DFT results

r2SCAN predicts that Sn6Te2Se3 [C2] (remark: doubtful: the cell and its end members may not have kept one structure) has an energy of mixing from Sn6Se5 and Sn6Te5 in the C2/m structure of 0.407 meV/atom. PET-OMAD-S (machine-learned potential) predicts that Sn6Te4Se [C2] (remark: doubtful: the cell and its end members may not have kept one structure) has an energy of mixing from Sn6Se5 and Sn6Te5 in the C2/m structure of 0.975 meV/atom.